DFT results

According to r²SCAN, InAl2P2As in P3m1 has a mean atomic volume of 23.0 Å³/atom.
According to PBE, Ge6S5Se in C2/m has a mean atomic volume of 20.4 Å³/atom.
At the PBE0 level, MgHg3S2Se2 in P3m1 shows a calculated direct band gap of 1.218 eV.
At the LDA level, B11 ZrAg in P4/nmm shows a heat of formation of -0.17 eV/atom.